TiSiO₄ (titanium orthosilicate) in Cmmm by GW (G₀W₀@PBE) → computed band gap 2.8 eV
Sc₄Te₂Se in R3̄m, -3% biaxial strain in (0001), no Poisson relaxation by PBEsol → computed band gap 0.0 eV
ordered Sn₀.₂Si₀.₈C in I4̄, under 12 GPa by PBEsol → computed band gap 1.5 eV
In4Se3S in P3m1 by WC → computed band gap 0.4 eV